B1 ZrN (001)–FCC Cu (111) contact, listed bottom to top, 8:15 surface-cell match, strain ≤ 1.3%, close-packed rows parallel / r2SCAN meta-GGA (remark: an idealized interface) / net areal charge density σ_Bader of the lower ZrN: 2.6 e/nm² / Bader charge per area on the upper Cu (positive = electron loss): -2.6 e/nm²